Q: What does rVV10 give for a neutral Se vacancy (site 6 of 6) in Ga7AlSe6S2 in P3m1 (48-atom cell, from the pure elements)?
A: The energy of formation is 2.60 eV.

Task: estimate the r²SCAN result for a neutral H interstitial in MnFe5CoNi in Immm (32-atom cell, from the pure elements).
Answer: energy of formation 0.40 eV

Q: What does r²SCAN give for a neutral V_Sc center (14-fold site) in Cu2CoSc3 in Cmmm, No. 65 (24-atom supercell, elemental reference states)?
A: The energy of formation is 2.34 eV.

Task: estimate the LDA result for a neutral Hf-on-Zr antisite in Hf6Zr2Mn in P-62m (27-atom cell, from the pure elements) (remark: doubtful: it includes the strain energy of another functional's geometry).
Answer: energy of formation 0.02 eV

Task: estimate the SevenNet-0 (machine-learned potential) result for a neutral V_Fe center (site 3 of 3) in NiPt2Fe5 in Pbam, No. 55 (32-atom supercell, elemental reference states) (remark: doubtful: it relaxed to a cell whose proportions differ from the given one's by over 8%).
Answer: energy of formation 0.92 eV

Q: What does optB88-vdW give for a neutral Vac_Rh center (next to 8 Rh and 4 V) in GaRh6V in P4/mmm, No. 123 (32-atom supercell, elemental reference states) (remark: doubtful: it includes the strain energy of another functional's geometry)?
A: The energy of formation is 1.93 eV.

Task: estimate the PBEsol result for a neutral V_Fe center (next to 3 Fe, 1 Mn and 8 Ni) in Ni5Fe3Mn2 in P2/m, No. 10 (30-atom supercell, elemental reference states) (remark: doubtful).
Answer: energy of formation 1.01 eV

Task: estimate the PBEsol result for a neutral Au vacancy (next to 1 Au and 11 Cu) in Au3Cu13 in Amm2 (32-atom cell, Au-rich).
Answer: energy of formation 1.55 eV

Task: estimate the r2SCAN+SOC result for a neutral V_Mo center (site 3 of 3) in RhMo5Nb6 in C2/m, No. 12 (24-atom supercell, elemental reference states) (remark: doubtful: it includes the strain energy of another functional's geometry).
Answer: energy of formation 2.59 eV

Task: estimate the PBEsol result for a neutral V_I center in a sheet of ordered ScSBr0.5I0.5 (36-atom supercell, elemental reference states).
Answer: energy of formation 2.38 eV

Q: What does r²SCAN give for a neutral Zr-on-Ti antisite in a sheet of ZrTi3Te8 (36-atom cell, from the pure elements)?
A: The energy of formation is -0.65 eV.

Task: estimate the HSE06 result for a neutral V_Zr center (site 1 of 2) in ZnZr8N4 in P-1, No. 2 (26-atom supercell, elemental reference states) (remark: doubtful: it includes the strain energy of another functional's geometry).
Answer: energy of formation 3.63 eV

Task: estimate the HSE06 result for a neutral Li-on-Zr antisite in LiZrRhSn in F-43m (32-atom cell, from the pure elements) (remark: doubtful: it includes the strain energy of another functional's geometry).
Answer: energy of formation 2.56 eV

Q: What does HSE06 give for a neutral Al_Sb center (site 3 of 5) in AlGa5PSb5 in P1, No. 1 (24-atom supercell, elemental reference states) (remark: doubtful: it includes the strain energy of another functional's geometry)?
A: The energy of formation is 2.10 eV.

Q: What does LDA give for a neutral V_Sb center (site 4 of 4) in ordered InP0.125As0.375Sb0.5 in Pm, No. 6 (32-atom supercell, elemental reference states) (remark: doubtful: it includes the strain energy of another functional's geometry)?
A: The energy of formation is 2.59 eV.

Task: estimate the HSE06 result for a neutral V_Sn center (3-fold site) in Sn3Pd2Ca3 in P-1, No. 2 (32-atom supercell, elemental reference states) (remark: doubtful: it includes the strain energy of another functional's geometry).
Answer: energy of formation 2.16 eV

Q: What does HSE06 give for a neutral V_S center (site 3 of 6) in HgCd2Mg3S6 in Cm, No. 8 (36-atom supercell, elemental reference states) (remark: doubtful: it includes the strain energy of another functional's geometry)?
A: The energy of formation is 3.88 eV.

Q: What does rVV10 give for a neutral S_Sn center (site 1 of 2) in PtSn2TiS8 in P2/m, No. 10 (24-atom supercell, elemental reference states)?
A: The energy of formation is 2.58 eV.

Q: What does r²SCAN give for a neutral S_C center in GaTi4C2S in P-6m2, No. 187 (32-atom supercell, elemental reference states)?
A: The energy of formation is 0.23 eV.

Task: estimate the PBEsol result for a neutral V_Y center in CoYBN in P4/nmm, No. 129 (32-atom supercell, elemental reference states).
Answer: energy of formation 5.95 eV

Task: estimate the HSE06 result for a neutral V_Al center in Al2RhZr in P4/mmm, No. 123 (32-atom supercell, elemental reference states) (remark: doubtful: it includes the strain energy of another functional's geometry).
Answer: energy of formation 3.09 eV

Task: estimate the BEEF-vdW result for a neutral V_La center (8-fold site) in La8SiBi5 in I-4, No. 82 (28-atom supercell, elemental reference states) (remark: doubtful: it includes the strain energy of another functional's geometry).
Answer: energy of formation 1.73 eV

Task: estimate the LDA result for a neutral V_O center in LiH3N3C3O3Cl in R3m, No. 160 (28-atom supercell, elemental reference states) (remark: doubtful: it includes the strain energy of another functional's geometry).
Answer: energy of formation 4.81 eV

Q: What does rev-vdW-DF2 give for a neutral Se-on-S antisite (site 2 of 4) in Zn4S2SeTe in P3m1 (48-atom cell, from the pure elements) (remark: doubtful: it includes the strain energy of another functional's geometry)?
A: The energy of formation is 0.45 eV.

Q: What does r2SCAN+SOC give for a neutral V_Si center (next to 1 Ir and 8 Ni) in Ni3IrSi2 in Pmc21, No. 26 (24-atom supercell, elemental reference states) (remark: doubtful: it includes the strain energy of another functional's geometry)?
A: The energy of formation is 3.26 eV.

Task: estimate the PBEsol result for a neutral V_Nb center (next to 3 C and 3 N) in NbHfCN in P3m1, No. 156 (32-atom supercell, elemental reference states).
Answer: energy of formation 4.79 eV

Task: estimate the WC result for a neutral V_In center (site 7 of 7) in In7P2Sb5 in Cm, No. 8 (42-atom supercell, elemental reference states) (remark: doubtful: it includes the strain energy of another functional's geometry).
Answer: energy of formation 2.40 eV

Q: What does r²SCAN give for a neutral V_Pt center in Cu5Pt3 in R-3m, No. 166 (32-atom cell, Cu-rich growth conditions)?
A: The energy of formation is 1.53 eV.

Task: estimate the PBEsol result for a neutral V_Sc center (site 4 of 5) in HfSc14Mg in P4/mmm, No. 123 (32-atom supercell, elemental reference states).
Answer: energy of formation 1.90 eV

Q: What does r²SCAN give for a neutral Sc-on-Al antisite (site 2 of 2) in YScAl2N4 in P2/m (32-atom cell, from the pure elements)?
A: The energy of formation is -1.01 eV.

Q: What does vdW-DF2 give for a neutral V_Zn center (9-fold site) in Zn3Zr2 in P4/mbm, No. 127 (30-atom cell, Zr-rich growth conditions) (remark: doubtful: it includes the strain energy of another functional's geometry)?
A: The energy of formation is 0.61 eV.

Task: estimate the r2SCAN+D3(BJ) result for a neutral V_P center (site 1 of 3) in ordered GaP0.75As0.25 in P2221, No. 17 (32-atom supercell, elemental reference states).
Answer: energy of formation 3.82 eV